Simulation summary

We ran DFT (r2SCAN) on tetragonal MnCoSi4 (manganese cobalt silicide) (I4_1/acd) and found that its bulk modulus K is 189 GPa.
We ran DFT (r2SCAN) on tetragonal Ir3Ga4Al intermetallic (P-4n2) and found that its bulk modulus K is 183 GPa.
We ran r2SCAN+rVV10 on orthorhombic ordered ZnSb0.5As0.5 (Pca2_1) and found that its bulk modulus K is 66 GPa.
When cubic FeCoAlSi (iron cobalt aluminum silicide) (F-43m) is calculated with DFT-PBEsol, the bulk modulus K is 233 GPa.
We ran DFT (r2SCAN) on trigonal Zr9O2N4 (P-3c1) and found that its bulk modulus K is 199 GPa.
When orthorhombic ZnCoAlO4 (zinc cobalt aluminum oxide) (Imma) is calculated with DFT (r2SCAN), the bulk modulus K is 220 GPa.
We ran DFT (r2SCAN) on trigonal Sr3Pd2Cu intermetallic (P-3m1) and found that its bulk modulus K is 41 GPa.
When Zn2NF (Pna21) is calculated with DFT (r2SCAN), the bulk modulus K is 43 GPa.